Calculations on Na<sub>3</sub>NpS<sub>4</sub> in P2/c with HSE06 yield a calculated band gap of 1.06 eV. Calculations on Br6Cs2FeHg in I4/mmm with HSE06 yield a calculated band gap of 1.86 eV. Calculations on C<sub>8</sub>H<sub>20</sub>Cl<sub>3</sub>NPd in Immm with r2SCAN+rVV10 yield a calculated band gap of 1.93 eV. Calculations on Sr<sub>2</sub>BiScO<sub>6</sub> in P2<sub>1</sub>/c with HSE06 yield a calculated band gap of 3.71 eV. Calculations on CsTiO(AsO<sub>4</sub>) in Pna2<sub>1</sub> with HSE06 yield a calculated band gap of 4.73 eV. Calculations on FeSb<sub>2</sub>O<sub>4</sub> in P4<sub>2</sub>/mbc with HSE06 yield a calculated band gap of 1.95 eV. With HSE06, we obtain for PuCl5F in Imm2 a calculated band gap of 0.00 eV. Calculations on Ag<sub>3</sub>InF<sub>8</sub> in P1 with HSE06 yield a calculated band gap of 0.85 eV. Calculations on NaNdSiS<sub>4</sub> in P2<sub>1</sub>/m with r²SCAN (remark: 4f levels left out) yield a calculated band gap of 2.73 eV. With HSE06, we obtain for Na<sub>2</sub>ScPuO<sub>6</sub> in R-3 a calculated band gap of 3.09 eV. Calculations on Ce<sub>2</sub>OSe<sub>2</sub> in Ibam with r²SCAN yield a calculated band gap of 0.00 eV. With HSE06, we obtain for NaHf2N3 in Cmcm a calculated band gap of 1.62 eV. Calculations on MnTi<sub>4</sub>Te<sub>8</sub> in R-3m with HSE06 yield a calculated band gap of 0.00 eV. With r²SCAN, we obtain for CuCrTiS4 in P2 a calculated band gap of 0.43 eV. Calculations on C30H24N4O2 in P1 with HSE06 yield a calculated band gap of 3.15 eV. With HSE06, we obtain for Sr2ScTaO6 in Fm-3m a calculated band gap of 4.78 eV. With HSE06, we obtain for zirconium disulfide in I4/m a calculated band gap of 1.97 eV. Experiment gives ZrS2 (phase not stated) a band gap of 1.7 eV (bulk). Calculations on CaBi2NiO6 in P21/c with HSE06 yield a calculated band gap of 1.97 eV. With r²SCAN, we obtain for Ba<sub>3</sub>Rh<sub>7</sub>Si<sub>2</sub> in R-3m a calculated band gap of 0.00 eV. With r²SCAN, we obtain for Cs2HoNp3O12 in R-3m (remark: 4f levels left out) a calculated band gap of 0.00 eV. With HSE06, we obtain for C<sub>14</sub>H<sub>10</sub>FNOS in P-1 a calculated band gap of 3.30 eV. With HSE06, we obtain for C9H16CuN2O7 in P-1 a calculated band gap of 4.26 eV. Calculations on Na<sub>3</sub>CdIn<sub>3</sub>Br<sub>8</sub> in R-3m with r2SCAN+rVV10 yield a calculated band gap of 2.42 eV. With HSE06, we obtain for Rb4TlY3O8 in R-3m a calculated band gap of 2.89 eV.